Simulation summary

[LDA] Ga6N2As3Sb (space group Cm): DOS near EF (about ±0.4 eV) = 0.130 states/eV per atom
[PBE] TaNbN2 (space group P-6), Zr_{Ta} defect (3-fold site), 1 out of 9: DOS near EF (about ±0.4 eV) = 0.107 states/eV per atom
[SCAN] TiHfCN (space group P4/mmm), H_{i}^0 defect, supercell size: 32 atoms: DOS near EF (about ±0.4 eV) = 0.283 states/eV per atom
[PBEsol] Ti3HfCN3 (space group R3m), Vac_{Ti}^0 defect (site 1 of 3), biaxially strained by +4.5% in the (0001) plane, cell of 32 atoms: DOS near EF (about ±0.4 eV) = 0.299 states/eV per atom
[PBE] Hf2Nb3WN6 (space group P3m1), V substituting for W, 1 in 4 (remark: doubtful: the average over energy may be far from the value at the Fermi level itself, and can even change the other way): DOS near EF (about ±0.4 eV) = 0.332 states/eV per atom
[r2SCAN] W2GeSi3 (space group Cm), Ga_{Ge} defect, 25% Ga substitution: DOS near EF (about ±0.4 eV) = 0.191 states/eV per atom
[PBE+D3] La2AgCuSb4 (space group P-4m2): DOS near EF (about ±0.4 eV) = 0.276 states/eV per atom
[PBEsol] Sc2Ta2Al3 (space group Cmmm), neutral Al-on-Sc antisite, 28-atom cell: DOS near EF (about ±0.4 eV) = 0.547 states/eV per atom